Calculated properties

- wurtzite GaN (P6$_{3}$mc), Fe$_{Ga}$-Al$_{Ga}$, charge 0, spin 5/2, about C1 symmetry, nucleus: Al with 4 N at 1.89 to 1.91 Å, part of the defect, 3.18 Å from the atom with the most spin: r2SCAN on HSE06 geometries (remark: the isotropic part lacks core polarization) ²⁷Al isotropic hyperfine coupling constant 2.73 MHz, axial part b of the aluminum-27 hyperfine interaction (A∥ = A$_{iso}$ + 2b) 0.63 MHz
- Ta$_{3}$N$_{5}$ (Cmcm), Sc$_{Ta}$, 4c site, 6 nitrogen neighbours, average distance 2.08 Å, chemical potentials fixed at the pure-element values: HSE06 hybrid DFT (remark: a hybrid suits this metal reservoir poorly; not checked against measurements) E$_{f}$(q = +3, E$_{F}$ = E$_{VBM}$) -1.85 eV, E$_{f}$(q = +2, E$_{F}$ = E$_{VBM}$) -1.08 eV
- formation of RuH(C$_{6}$H$_{6}$)F from Ru(C$_{6}$H$_{6}$) and HF by gas-phase oxidative addition: transition-state theory with Eckart tunneling on ωB97M-V//ωB97X-D3(BJ) (ωB97X-V for some structures) (remark: this method missed its lab check on rates; needs a change of spin, so may be far slower; may be far slower at low pressure; a path in another spin may be far faster) triplet-channel log₁₀[k$_{∞}$(100 °C)/(cm³ molecule⁻¹ s⁻¹)] -16.0, triplet-channel log₁₀[k$_{∞}$(200 °C)/(cm³ molecule⁻¹ s⁻¹)] -14.9, triplet-channel log₁₀[k$_{∞}$(300 °C)/(cm³ molecule⁻¹ s⁻¹)] -14.2, triplet-channel log₁₀[k$_{∞}$(400 °C)/(cm³ molecule⁻¹ s⁻¹)] -13.7
- amorphous Ga-Zn oxide (Ga:Zn = 1:5), O atom (neighbours Ga at 1.84 Å (which has 4 O), Zn at 1.91 Å (4 O), Zn at 2.02 Å (4 O); 3.53 Å from the defect) at an O vacancy holding one H (charge -1; as H on metal; the missing O was bonded to 4 Zn; nearest metals Zn at 1.6 Å, Zn at 1.8 Å, Zn at 1.8 Å, Zn at 2.5 Å and Zn at 3.4 Å): r2SCAN ΔSCF (remark: not checked against measurements; a learned potential made the glass; metals trap two of the electrons, and in HSE06 such forms are almost never as stable as charge +1; without the cell's charged background, about 0.2 eV higher per unit of positive charge) O 1s BE shift vs. mean O BE of the defect-free film -0.57 eV
- amorphous indium gallium oxide with an atomic In:Ga ratio of 1:1, O atom (bonded to 1 In and 2 Ga; 3.34 Å from the defect) at interstitial H (charge -1; as a hydroxyl; nearest metals Ga at 2.4 Å, In at 2.5 Å, In at 2.6 Å, Ga at 3.1 Å and In at 3.2 Å): r2SCAN meta-GGA (remark: such values missed their lab check; a learned potential made the glass; metals trap two of the electrons, and in HSE06 such forms are almost never as stable as charge +1; includes a lasting rearrangement of the glass) nuclear quadrupole coupling constant C_Q of ¹⁷O 6.42 MHz, asymmetry parameter of the nuclear quadrupole interaction 0.28
- monoclinic HfO$_{2}$, Er$_{Hf}$, charge -1, defect conc. 1E20 cm-3, w/o free-carrier scattering: r2SCAN + T-matrix and Boltzmann transport (remark: this method missed its lab check on dopants that give free carriers; the defect's scattering is probably a little low; the host's anharmonic force constants fit less well than usual) average phonon-defect scattering rate at 1.5 THz 0.44 ns⁻¹, average phonon-defect scattering rate at 2 THz 1.3 ns⁻¹, average phonon-defect scattering rate at 3 THz 6.4 ns⁻¹, average phonon-defect scattering rate at 4 THz 16 ns⁻¹, average phonon-defect scattering rate at 6 THz 21 ns⁻¹, average phonon-defect scattering rate at 8 THz 47 ns⁻¹
- interstitial N$_{2}$ molecule in amorphous In-Ga-Zn oxide (In:Ga:Zn = 3:1:2): DD-PBE0 (remark: a learned potential made the glass; not checked against measurements; a lower hop is often missed; one hop doesn't show how mobile it is) standard deviation σ over sites neighbouring voids of the smallest energy barrier for N$_{2}$ to reach another site in one jump in the 0 charge state 0.86 eV
- monoclinic ZrO2 (P21/c), Ga on Zr's site, net spin 2 μB at charge +1 and 1 μB at charge 0, in a metastable form at charge 0: r2SCAN meta-GGA (remark: the same atoms are lower as another defect; the host also self-traps holes; such energies were too low in their lab check) vertical optical ionization energy, hole to the valence band, initial charge state +1 1.04 eV
- HF$_{2}$⁻ attack on a Zr(OH)$_{3}$-OZr(OH)$_{3}$ cluster representing ZrO$_{2}$ with Zr–O bond rupture in aqueous medium, 4 added explicit waters, c(etchant) = 1 mol/L, via initial addition of the new group to the metal: ωB97M-V/SMD//B3LYP-D4 (remark: this method missed its lab check; the metal has fewer neighbors than in many solids, so may react far more easily than its film; the metal may hold too few waters; ωB97M-V's barriers on metals are below measured ones; forms with a further bridge, which can be much lower, were left out) ΔG‡(25 °C, largest rise from reactants or any earlier minimum) 57.6 kJ mol⁻¹, log₁₀(k$_{TST}$/s⁻¹) per bond (25 °C, [etchant] = 1 M) 2.7
- amorphous-phase AlN, reaction Al-N + H2S → Al-SH + H-N of one molecule with one Al-N bond, for one 1.84 Å bond chosen for a low-energy transition state, attacked Al bonded to 4 N, leaving N bonded to 4 Al at 87°, 119° and 125° to that bond: r2SCAN+rVV10 (remark: this method missed its lab check on reaction energies; a learned potential made the glass; other bonds change too; the search is unsure in glasses with a metal; the attacked bond doesn't fully break) energy change on reaction, starting from the free gas and the gas-free glass (negative when favoured) 0.58 eV
- reaction Ir(cod)(Cp)* + O* → Ir(cod)* + cyclo[CH(O)CHCHCHCH]* on Ir(211) precovered with 7.7 O per nm², 1.82 nm² cell, cod: 1,5-cyclooctadiene: harmonic transition-state theory on r2SCAN+rVV10//rev-vdW-DF2 (remark: the same calculation in rev-vdW-DF2 missed its lab check on clean surfaces' barriers; the path may rise further; the barrier may be too low, as DFT didn't follow the whole path; only an estimate, as no saddle converged; may be too fast, as any rise to the separated fragments isn't counted) log10 of the forward reaction rate per site in s⁻¹ at unit coverages and 200 °C -3.3, log10 of the forward reaction rate per site in s⁻¹ at unit coverages and 300 °C -0.4, log10 of the forward reaction rate per site in s⁻¹ at unit coverages and 400 °C 1.6
- zinc-blende GaAs (F-43m), B on Ga's site next to interstitial H, charge +1, Cs symmetry: r2SCAN meta-GGA (remark: the structure may be metastable in r2SCAN) H–As bond length at the defect (64-site supercell, single k-point) 1.539 Å, average distance between the defect B and its 4 neighbouring As atoms in a supercell of 64 lattice sites sampled at a single k-point 2.159 Å, net integrated spin magnetization 0 Bohr magnetons
- CHCO* dissociation into CH* and CO* on the Al/Ru-terminated RuAl(110) surface: rev-vdW-DF2 d$_{TS}$(C–C) of the breaking bond 1.70 Å, imaginary frequency of the transition state (magnitude, rigid slab) 505 cm⁻¹, net Bader charge of the adsorbate at the transition state -0.94 e, ZPE difference between transition state and initial state -0.05 eV
- V_O–H complex near the a-SiO$_{2}$/a-InGaZnO$_{4}$ interface, model 2, distance from interface 2 into the amorphous InGaZnO$_{4}$: 0.5 Å: HSE06 hybrid DFT (remark: one site in one model; the defect moves or rebonds away from this site; a lower structure may be missing; not checked against measurements) H binding energy relative to interstitial H 5.0 Å into a-SiO$_{2}$, positive if bound, E$_{F}$ at the CBM of a-InGaZnO$_{4}$ 0.27 eV
- TS for inward diffusion of H at Al-terminated NiAl(100), weakest-bound H_ads of 7 per cell (10.6 atoms nm⁻²), between its minimum-energy sites on the surface and in the first 2.15 Å below, coadsorbates staying on the surface: rev-vdW-DF2 maximum displacement of a substrate atom due to all H atoms in the supercell 0.37 Å, host-lattice strain energy per cell due to all H atoms 0.62 eV
- amorphous indium gallium zinc oxide with an atomic ratio of In:Ga:Zn = 1:1:2, O atom (bonded to 2 In and 1 Zn; to 3 In and 1 Zn without the defect; 2.65 Å from the defect) at two interstitial H from a split H2 (charge 0; as one H on metal and a hydroxyl; the metals nearest to either H are Zn at 1.6 Å, Zn at 2.5 Å, In at 2.6 Å, In at 2.6 Å and In at 2.8 Å): r2SCAN meta-GGA (remark: not checked against measurements; a learned potential made the glass; with the core hole its sign may differ) initial-state O 1s core-level shift (CLS) from the mean O binding energy in the defect-free film -0.28 eV, initial-state O 1s core-level binding energy shift relative to the same atom in the defect-free structure -0.08 eV